Calculated properties

1. TiGa2F8 (C2/m), (010) surface, 10.3 Å film: hybrid DFT (HSE06) computed electronic band gap 2.41 eV
2. spinel GeMg2O4: DD-r²SCANH computed electronic band gap 6.76 eV; vs experimental value: GeMg2O4 (spinel, Fd-3m): optical gap 5.1 eV (film, spectroscopic ellipsometry)
3. Bi2SnZn (110) (I-42d, #122), thickness t = 4.6 Å: DFT-LDA computed electronic band gap 0.42 eV
4. HfZrVN3 (Imm2), (010) surface, 4.4 Å film: hybrid DFT (HSE06) computed electronic band gap 0.00 eV
5. O12ScY7 (Pm, #6): DFT (r2SCAN) computed electronic band gap 3.29 eV
6. LiN2U (001) (I41/amd, #141), thickness t = 8.3 Å: DFT (r2SCAN) computed electronic band gap 0.32 eV
7. CN2Nb2W (P-6m2, #187): hybrid DFT (HSE06) computed electronic band gap 0.00 eV
8. BRu6ScTi (F-43m, #216): PBEsol+SOC computed electronic band gap 0.00 eV